amorphous InGaZnO4 generated with a cooling rate of 3 K/ps, Ga atom (neighbours O at 1.91, 1.92, 2.01 and 2.03 Å; H at 1.61 Å; nearest metal Ga at 2.93 Å; 1.61 Å from the defect) at an O vacancy holding two H (charge +2; as one H on metal and a hydroxyl; the missing O was bonded to 3 Ga; nearest metals Ga at 1.6 Å, Ga at 2.1 Å, Ga at 2.7 Å, Ga at 2.9 Å and In at 3.4 Å)
functional: r2SCAN
remark: such values missed their lab check; a learned potential made the glass; includes a lasting rearrangement of the glass
C_Q (e²qQ/h) of ⁷¹Ga: -24.2 MHz
EFG asymmetry parameter η: 0.51